Computed values

Formula & Symmetry & System & Theory & Remark & Result \\
\hline
In2GaAl2As5 & Cm & neutral Al-on-In antisite (site 2 of 2), 30-atom cell & PBEsol & - & computed widest band gap in the vicinity of the Fermi level 0.217 eV; computed highest occupied to lowest unoccupied eigenvalue gap 0.217 eV \\
WSeTe & - & sheet & HSE06 & doubtful & E_vac − E_VBM 5.68 eV \\